First-principles data

Q: What does r2SCAN meta-GGA give for Al-site Pt in indium aluminum arsenide InAl3As4 [P-43m, #215] (ordered alloy) (remark: this charge state isn't settled)?
A: The closest platinum–arsenic distance, charge state -1 is 2.45 Å and the magnitude of the Pt displacement from its lattice site for defect charge -1 is 0.01 Å.

Task: estimate the DD-RSH-CAM result for Pt on B's site in cubic BAs [F-43m].
Answer: closest platinum–arsenic distance, charge state 0 2.29 Å, magnitude of the Pt displacement from its lattice site for defect charge 0 0.22 Å, closest platinum–arsenic distance, charge state -1 2.29 Å and magnitude of the Pt displacement from its lattice site for defect charge -1 0.17 Å